| compound | symmetry | theory | remark | result |
|---|---|---|---|---|
| Mg₃PCl₃ | Pm3̄m | BEEF-vdW | doubtful | hole mass (harmonic mean over directions) 0.751 m_e |
| RbCsGeBr₃Cl | I4mm | DFT-r2SCAN | - | hole mass (harmonic mean over directions) 0.157 m_e; highest zone-centre vibration of the computed cell 157.5 cm⁻¹ |
| SnAgBaNaTe₄ | I4̄ | DFT-PBEsol | - | hole mass (harmonic mean over directions) 0.751 m_e; highest zone-centre vibration of the computed cell 182.4 cm⁻¹ |
| BeCd5S4Se2 | Cm | optB88-vdW | - | hole mass (harmonic mean over directions) 0.335 m_e |
| AgScBa₂O₄ | P4/mmm | DFT-r2SCAN | - | hole mass (harmonic mean over directions) 0.920 m_e |
| Be₂Cs₂Br₅Cl | Cm | MS2 | - | hole mass (harmonic mean over directions) 1.938 m_e |
| Mg4Bi2AsPO12 | Amm2 | DFT-r2SCAN | doubtful | hole mass (harmonic mean over directions) 2.403 m_e |
| Cd₇S₄Se₃ | R3m | DFT-PBEsol | - | hole mass (harmonic mean over directions) 0.270 m_e; shear modulus (Hill average) 16.39 GPa; Young's modulus (Hill average) 44.85 GPa; elastic constant C11 80.20 GPa; elastic constant C12 48.33 GPa |
| Zn3AsBr3 | Pm | WC | - | hole mass (harmonic mean over directions) 0.270 m_e |
| CdZn₃Sr₂O₆ | C2 | AM05 | doubtful | hole mass (harmonic mean over directions) 1.077 m_e |
| NbSnAsO₆ | P312 | SOGGA | - | hole mass (harmonic mean over directions) 1.370 m_e |
| ZrHfS₃Se | Cm | DFT (LDA) | - | hole mass (harmonic mean over directions) 0.413 m_e |
| MgCd2ZnSe4 | Pmm2 | vdW-DF-cx | - | hole mass (harmonic mean over directions) 0.281 m_e |
| Sr₃STe₂ | I4/mmm | DFT-r2SCAN | - | hole mass (harmonic mean over directions) 0.398 m_e |
| PbMg₃Se₄ | I4̄2m | r2SCAN+D3(BJ) | - | hole mass (harmonic mean over directions) 0.928 m_e |
| cesium calcium iodide (CsCaI₃) | Cmcm | LAK | - | hole mass (harmonic mean over directions) 1.020 m_e |
| W₄Zn₃CdO₁₆ | P2 | r2SCAN+D3(BJ)-ATM | doubtful | hole mass (harmonic mean over directions) 1.144 m_e |
| MgBa₂F₆ | I4/mmm | DFT-r2SCAN | doubtful | hole mass (harmonic mean over directions) 2.792 m_e |
| SnMg₄Se₂Te₃ | R3m | TASK | - | hole mass (harmonic mean over directions) 0.613 m_e |
| SrPbHgO2ICl | Cm | MGGAC | doubtful | hole mass (harmonic mean over directions) 1.022 m_e |
| GaLuK₂O₄ | P2/m | DFT-PBEsol | doubtful | hole mass (harmonic mean over directions) 1.458 m_e |
| IrBaCsH₆ | F4̄3m | AK13 | doubtful | hole mass (harmonic mean over directions) 8.259 m_e |
| InRbF₂Cl₂ | P4/mmm | TM | - | hole mass (harmonic mean over directions) 0.869 m_e; median energy of the optical transitions 10.18 eV |
| Mg2MnHgTe4 | P3m1 | TASK | not the ground state | hole mass (harmonic mean over directions) 0.346 m_e; largest spin moment on one atom 4.572 μB |
| Be₂Mg₂SSe₃ | P3m1 | DFT-PBEsol | - | hole mass (harmonic mean over directions) 0.560 m_e; shear modulus (Hill average) 21.23 GPa; Young's modulus (Hill average) 57.12 GPa; elastic constant C11 94.87 GPa; elastic constant C12 41.81 GPa |
| Sn₆Si₅Ge | Cm | DFT-r2SCAN | - | hole mass (harmonic mean over directions) 0.092 m_e; highest zone-centre vibration of the computed cell 459.9 cm⁻¹; energy of mixing from SnGe and SnSi in the Imm2 structure 6.114 meV/atom |
| ZnHgGe2O6 | R3 | DFT-r2SCAN | - | hole mass (harmonic mean over directions) 1.520 m_e |
| AuKH₃ | I4/mmm | MN15-L | - | hole mass (harmonic mean over directions) 0.354 m_e |
| Ba₂SH₂ | I4/mmm | DFT-PBEsol | - | hole mass (harmonic mean over directions) 1.443 m_e; shear modulus (Hill average) 18.20 GPa; Young's modulus (Hill average) 47.57 GPa; elastic constant C11 84.97 GPa; elastic constant C12 15.07 GPa |
| BiSrCsBr₆ | P312 | PBEsol+D3(BJ) | doubtful | hole mass (harmonic mean over directions) 7.505 m_e |
| ZnPbSe₂ | P6₃mc | DFT-r2SCAN | - | hole mass (harmonic mean over directions) 0.483 m_e |
| half-Heusler PtHfGe | - | SCAN | - | hole mass (harmonic mean over directions) 0.323 m_e |